Computed values

At the DFT (PBE) level, an atomically thin sheet of CuSe shows a mean distance to the closest neighbouring atom of 2.448 Å, a z_max − z_min of the atomic positions of 3.196 Å, a cell length a of 3.708 Å and a mean distance d_avg of the 8 nearest atoms from the Cu site of 2.535 Å.
At the DFT (PBEsol) level, ferruccite (NaBF4) (+1% biaxial strain in the (100) plane, other dimensions held) shows a mean distance to the closest neighbouring atom of 1.561 Å, a min. F–1NN distance of 1.405 Å and a first-shell F bond distance (max.) of 1.407 Å.
At the DFT (PBEsol) level, CdAgPO4 (space group #63) (-1.5% biaxial strain in the (001) plane, other dimensions held) shows a mean distance to the closest neighbouring atom of 1.748 Å, a min. P–1NN distance of 1.535 Å and a first-shell P bond distance (max.) of 1.571 Å.
According to DFT (PBEsol), TiTaSi4 (space group #38) (+1% uniaxial strain along [010], other dimensions held) has a mean distance to the closest neighbouring atom of 2.512 Å, a min. Ta–1NN distance of 2.619 Å and a first-shell Ta bond distance (max.) of 2.931 Å.
At the DFT (PBE) level, ScTaO4 (space group #36) (+1.6% biaxial strain in the (100) plane, other dimensions held) shows a mean distance to the closest neighbouring atom of 1.975 Å, a min. O–1NN distance of 1.851 Å and a first-shell O bond distance (max.) of 2.271 Å.
According to DFT (PBE), PtNi3SiGe3 (space group #6) (+3% shear strain between [100] and [010]) has a mean distance to the closest neighbouring atom of 2.368 Å, a min. Si–1NN distance of 2.321 Å and a first-shell Si bond distance (max.) of 2.854 Å.
At the DFT (PBE) level, LaCrO2S (space group #123) (on the lattice of LaTiO2S) shows a mean distance to the closest neighbouring atom of 2.246 Å and a mean distance d_avg of the 4 nearest atoms from the Cr site of 2.000 Å.
According to r2SCAN meta-GGA, CdNiFe4O8 (space group #160) (on the lattice of MgNiFe4O8) has a mean distance to the closest neighbouring atom of 1.948 Å and a mean distance d_avg of the 4 nearest atoms from the Cd site of 2.065 Å.
According to PBE+D3(BJ), VCl2 (space group #12) (-3% biaxial strain in the (001) plane, other dimensions held) has a mean distance to the closest neighbouring atom of 2.425 Å, a min. V–1NN distance of 2.425 Å and a first-shell V bond distance (max.) of 2.433 Å.
According to DFT (PBEsol), a sheet of HgGaSe2 has a mean distance to the closest neighbouring atom of 2.543 Å, a z_max − z_min of the atomic positions of 5.620 Å, a cell length a of 3.614 Å and a mean distance d_avg of the 4 nearest atoms from the Hg site of 2.717 Å.
According to DFT (PBEsol), Fe13Pt3 (space group #123) (on the lattice of Fe13Co3) has a mean distance to the closest neighbouring atom of 2.392 Å and a mean distance d_avg of the 8 nearest atoms from the Pt site of 2.446 Å.
According to rev-vdW-DF2, Sc3B5N8 (space group #25) (on the lattice of Al3B5N8) has a mean distance to the closest neighbouring atom of 1.499 Å and a mean distance d_avg of the 3 nearest atoms from the Sc site of 1.841 Å.
According to DFT (PBE), W5Ge3Si7 (space group #42) (+2.25% biaxial strain in the (001) plane, other dimensions held) has a mean distance to the closest neighbouring atom of 2.629 Å, a min. Ge–1NN distance of 2.608 Å and a first-shell Ge bond distance (max.) of 2.772 Å.
According to DFT (PBE), LaCoAl2 (space group Cmmm) (+3% biaxial strain in the (001) plane, other dimensions held) has a mean distance to the closest neighbouring atom of 2.705 Å, a min. Al–1NN distance of 2.473 Å and a first-shell Al bond distance (max.) of 2.740 Å.
According to DFT-LDA, SnSiO4 (space group #65) (on the lattice of GeSiO4) has a mean distance to the closest neighbouring atom of 1.742 Å and a mean distance d_avg of the 6 nearest atoms from the Sn site of 1.935 Å.
According to DFT (PBEsol), FeTiO3 (space group #161) (on the lattice of MnTiO3) has a mean distance to the closest neighbouring atom of 1.941 Å and a mean distance d_avg of the 6 nearest atoms from the Fe site of 2.082 Å.
According to DFT-LDA, Li2InFeO4 (space group I-4m2) (+3.6% shear strain between [100] and [001]) has a mean distance to the closest neighbouring atom of 1.995 Å, a min. Li–1NN distance of 2.038 Å and a first-shell Li bond distance (max.) of 2.249 Å.
At the DFT (PBEsol) level, Li2PtO2 (space group #71) (on the lattice of Li2NiO2) shows a mean distance to the closest neighbouring atom of 1.920 Å and a mean distance d_avg of the 4 nearest atoms from the Pt site of 1.993 Å.
At the DFT (PBEsol) level, MgZn3O4 (space group #121) (+2.4% biaxial strain in the (001) plane, other dimensions held) shows a mean distance to the closest neighbouring atom of 2.002 Å, a min. Mg–1NN distance of 2.001 Å and a first-shell Mg bond distance (max.) of 2.001 Å.
According to rev-vdW-DF2, WMoSeTe3 (space group #156) (+2.25% shear strain between [11-20] and [1-100]) has a mean distance to the closest neighbouring atom of 2.666 Å, a min. Mo–1NN distance of 2.712 Å and a first-shell Mo bond distance (max.) of 2.729 Å.
At the DFT-LDA level, Ta4NiAl11 (space group #21) (+2% biaxial strain in the (001) plane, other dimensions held) shows a mean distance to the closest neighbouring atom of 2.630 Å, a min. Al–1NN distance of 2.534 Å and a first-shell Al bond distance (max.) of 2.941 Å.
At the DFT (PBE) level, RbTl2Bi (space group #225) (+1.6% biaxial strain in the (001) plane, other dimensions held) shows a mean distance to the closest neighbouring atom of 3.629 Å, a min. Bi–1NN distance of 3.629 Å and a first-shell Bi bond distance (max.) of 3.629 Å.
At the DFT (PBEsol) level, Cu2InGaSe4 (space group #82) (+4.5% shear strain between [001] and [100]) shows a mean distance to the closest neighbouring atom of 2.423 Å, a min. Ga–1NN distance of 2.442 Å and a first-shell Ga bond distance (max.) of 2.467 Å.
According to r2SCAN meta-GGA, ZrWN2 (space group P-6) (-3% biaxial strain in the (0001) plane, other dimensions held) has a mean distance to the closest neighbouring atom of 2.065 Å, a min. Zr–1NN distance of 2.088 Å and a first-shell Zr bond distance (max.) of 2.203 Å.
At the DFT-LDA level, RbAu5 (space group #191) (on the lattice of BaAu5) shows a mean distance to the closest neighbouring atom of 2.854 Å and a mean distance d_avg of the 18 nearest atoms from the Rb site of 3.500 Å.
According to DFT (PBEsol), B-phase VO2 (-3% uniaxial strain along [100], other dimensions held) has a mean distance to the closest neighbouring atom of 1.793 Å, a min. O–1NN distance of 1.692 Å and a first-shell O bond distance (max.) of 2.263 Å.
At the DFT (PBE) level, Ir2Pd (space group #139) (-3% uniaxial strain along [001], other dimensions held) shows a mean distance to the closest neighbouring atom of 2.677 Å, a min. Ir–1NN distance of 2.640 Å and a first-shell Ir bond distance (max.) of 2.755 Å.
At the DFT (PBE) level, CuCl (space group #186) (on the lattice of CuBr) shows a mean distance to the closest neighbouring atom of 2.479 Å and a mean distance d_avg of the 4 nearest atoms from the Cl site of 2.480 Å.
At the DFT (PBE) level, In2Au3Sn2 (space group #12) (on the lattice of In2Cu3Sn2) shows a mean distance to the closest neighbouring atom of 2.774 Å and a mean distance d_avg of the 6 nearest atoms from the Au site of 2.808 Å.
According to DFT (PBEsol), Ti3NbCo8 (space group R3m) (+1.5% biaxial strain in the (11-20) plane) (remark: doubtful) has a mean distance to the closest neighbouring atom of 2.448 Å and a min. Nb–1NN distance of 2.703 Å.
At the DFT (PBE) level, TaAl3 (space group #139) (on the lattice of VAl3) shows a mean distance to the closest neighbouring atom of 2.664 Å and a mean distance d_avg of the 12 nearest atoms from the Ta site of 2.758 Å.
According to DFT (PBEsol), AlAs (+2.25% biaxial strain in the (001) plane, other dimensions held) has a mean distance to the closest neighbouring atom of 2.497 Å, a min. Al–1NN distance of 2.497 Å and a first-shell Al bond distance (max.) of 2.497 Å.